Simulation summary

(001) NaRuPb2O6 surface in P2_1/c, 8.1 Å thick film | hybrid DFT (HSE06) (remark: doubtful: the cells may differ in a second way, such as a distortion that only some of them made, so their differences needn't come from the stated change) | work function 4.76 eV
ScRuNiSi2 in I-4m2, (100) surface, 5.8 Å film | HSE12s | work function 4.54 eV
(110) CuIn3 surface in P2_1/m, 3.5 Å thick film | r2SCAN+D4 | work function 4.09 eV
TiNbSe in P4/nmm, sheet, 1 layer | HSE06+D3(BJ) (remark: doubtful) | work function 4.37 eV
(001) HfZr2C3 surface in I4/mmm, 13.9 Å thick film | hybrid DFT (HSE06) | work function 4.09 eV
(101) CaAg4Zn2 surface in I4/mmm, 12.5 Å thick film | HISS | work function 4.09 eV
(10-11) Ta2Mo5 surface in R-3m, 11.4 Å thick film | DFT-PBEsol | work function 3.97 eV
(100) BaCoNiP2 surface in I-4m2, 7.6 Å thick film | DFT-PBEsol | work function 3.71 eV
(110) TiNb2C2 surface in C2/c, 17.8 Å thick film | SG4 | work function 3.48 eV
(110) Pt3Cu surface in P4/mmm, 7.7 Å thick film | DFT-PBEsol | work function 5.54 eV
(11-20) ZrTi3C2S2 surface in P3m1, 6.5 Å thick film | hybrid DFT (HSE06) | work function 3.48 eV
(100) Hf2Al surface in I4/mcm, 6.8 Å thick film | r2SCAN+rVV10+SOC | work function 3.48 eV
(11-20) Li2UN2 surface in P-3m1, 3.4 Å thick film | DFT-PBEsol | work function 2.60 eV
(111) In3Sn surface in Pm-3m, 5.4 Å thick film | DFT (LDA) (remark: doubtful) | work function 4.32 eV
(100) LaPtAlSi2 surface in I4mm, 10.9 Å thick film | rev-vdW-DF2 | work function 3.96 eV
NbMo4 in I4/m, (100) surface, 7.1 Å film | hybrid DFT (HSE06) | work function 4.25 eV
(10-10) In3Se surface in R-3m, 5.7 Å thick film | DFT (LDA) | work function 4.17 eV
(10-10) Au7Ag2 surface in P-31m, 8.6 Å thick film | DFT-PBEsol | work function 4.81 eV
SrAu2Ga2Sn in P-3m1, (11-20) surface, 9.0 Å film | DFT (r2SCAN) | work function 3.77 eV
(110) NbFeIrAl surface in F-43m, 6.4 Å thick film | hybrid DFT (HSE06) | work function 4.66 eV
(110) Ag3Cu2 surface in I4/mmm, 4.0 Å thick film | hybrid DFT (HSE06) | work function 4.39 eV
HfV3C4 in R-3m, (11-20) surface, 4.5 Å film | DFT (r2SCAN) | work function 4.10 eV
(100) LaTaGe surface in P4/nmm, 10.1 Å thick film | r2SCAN+SOC | work function 3.19 eV
(100) BaAu2GaAl surface in P4/nmm, 4.6 Å thick film | r2SCAN+SOC | work function 3.27 eV
V3Mo in Cmcm, (110) surface, 4.9 Å film | HSEsol | work function 3.93 eV
LaCrAs2, (11-20) film, about 8 Å thick (on the ordered crystal's own axes) | DFT-PBEsol | work function 3.64 eV
(100) Pt4ZnAl3 surface in I4/mmm, 4.0 Å thick film | DFT-PBEsol | work function 4.87 eV
(010) V4NiGa surface in Cmmm, 12.4 Å thick film | DFT-PBEsol | work function 5.26 eV
(110) Pt4AuCu surface in P4/mmm, 3.9 Å thick film | DFT-PBEsol | work function 5.68 eV
(001) TeSe surface in P2_12_12_1, 11.0 Å thick film | TASK (remark: doubtful) | work function 4.84 eV
L12 TaRh3 in Pm-3m, (111) surface, 11.1 Å film | DFT (r2SCAN) | work function 4.96 eV
(100) SrMgAg5 surface in I-4m2, 7.2 Å thick film | HISS (remark: doubtful) | work function 3.87 eV